| crystal | space group | method | result |
|---|---|---|---|
| Pb(SeH)Br | C2/m | HSE06 hybrid DFT | theoretical smallest direct gap 2.46 eV; theoretical band gap in the presence of spin-orbit coupling 2.06 eV; theoretical min. direct gap (incl. SOC) 2.16 eV |
| Ca₂Mg₅Ag₅ | Pmmm | r2SCAN meta-GGA | nearest-neighbour Mg–Ag distance 2.79 Å; nearest-neighbour Ca–Ag distance 3.28 Å |